Crystal, Symmetry, Functional, Remark, Maximum site-projected spin moment [Bohr magnetons]
CuTa2O6 (copper(II) tantalate), "P-1, #2", HSEsol, not the ground state, 0.771
MoVSe4, "Pmma, #51", HSE03, -, 1.355